According to PBE, C2N2TaTi3 [R-3m, rhombohedral] has a density of 7.69 g/cm^3, an energy above the convex hull of competing phases of 11 meV atom⁻¹, a cohesion energy of 7.52 eV atom⁻¹ and a Fermi-level density of states of 0.37 per eV per atom.

At the PBE level, As2Cs4O7 [Cm, monoclinic] shows a density of 3.91 g/cm^3, an energy above the convex hull of competing phases of 35 meV atom⁻¹ and a cohesion energy of 3.96 eV atom⁻¹.

According to r2SCAN+U, AlLiO6V4 [C2/m, monoclinic] has a density of 4.82 g/cm^3.

At the r2SCAN+U level, FeO [C2/c, monoclinic] shows a density of 5.67 g/cm^3. Experiment gives FeO (cubic, Fm-3m) a density of 5700 kg/m³ (298 K).

According to r2SCAN+U+rVV10, I6TiV2 [P-3m1, trigonal] has a density of 5.08 g/cm^3 and an energy above the convex hull of competing phases of 2 meV atom⁻¹.

At the r2SCAN level, Al3Ni2Sc [P4/mmm, tetragonal] shows a density of 4.70 g/cm^3, an energy above the convex hull of competing phases of 125 meV atom⁻¹, a cohesion energy of 4.58 eV atom⁻¹ and a Fermi-level density of states of 0.51 per eV per atom.

According to r2SCAN+U, Li5Ni2F12 [P1] has a density of 3.50 g/cm^3 and an energy above the convex hull of competing phases of 28 meV atom⁻¹.

According to r2SCAN, KO4Re [Cmcm, orthorhombic] has a density of 4.27 g/cm^3 and a cohesion energy of 5.30 eV atom⁻¹. Experiment gives KO4Re (tetragonal, I41/a) a density of 4.68 g/cm³.

According to r2SCAN, CeOs2Si2 [I4/mmm, tetragonal] (no spin) has a density of 11.23 g/cm^3, a cohesion energy of 6.67 eV atom⁻¹ and a Fermi-level density of states of 0.954 per eV per atom.

According to r2SCAN, hexagonal Li2O2 [P63/mmc, hexagonal] has a density of 2.39 g/cm^3, an energy above the convex hull of competing phases of -34 meV atom⁻¹ and a cohesion energy of 3.74 eV atom⁻¹. Experimentally, Li2O2 (P63/mmc) has a density of 2.26 g/cm³.

At the r2SCAN+U level, orthorhombic GdO3V shows a density of 7.38 g/cm^3 and an energy above the convex hull of competing phases of -75 meV atom⁻¹. In the lab, it shows a density of 7.41 g/cm³ (perovskite, from unit-cell volume).

According to r2SCAN+U, F5Li2V [C2/c, monoclinic] has a density of 3.18 g/cm^3 and an energy above the convex hull of competing phases of -2 meV atom⁻¹.

According to PBE, Al2P4Sr3 [C2/c, monoclinic] has a density of 3.24 g/cm^3, an energy above the convex hull of competing phases of -44 meV atom⁻¹ and a cohesion energy of 3.87 eV atom⁻¹.

At the r2SCAN+rVV10 level, Lu2OSe2 [P21/c, monoclinic] shows a density of 8.25 g/cm^3, an energy above the convex hull of competing phases of 65 meV atom⁻¹ and a cohesion energy of 6.17 eV atom⁻¹.

According to r2SCAN+rVV10, AlMnO6Sb2 [P1, triclinic] has a density of 4.88 g/cm^3, an energy above the convex hull of competing phases of 39 meV atom⁻¹ and a cohesion energy of 5.05 eV atom⁻¹.

According to r2SCAN, LiO5SiTa [C2/c, monoclinic] has a density of 5.14 g/cm^3 and a cohesion energy of 6.53 eV atom⁻¹.